| Compound | Method | Calculated least direct gap [eV] |
|---|---|---|
| scheelite-type KIO4 | revPBE+D3 | 2.50 |